Calculated properties

an optimally tuned hybrid (PBE-based, with a spin-orbit correction) run on SrCu2O2 in I41/amd finished: excess of the minimum direct energy gap over Eg as predicted by the optimally tuned hybrid = 0.00 eV
r2SCAN+rVV10 run on Cd2AsI in Pna21 finished: crystallographic density Dx = 5.34 g/cm^3, ΔE vs. competing phases = 18 meV atom⁻¹, crystal binding energy relative to isolated atoms = 2.14 eV atom⁻¹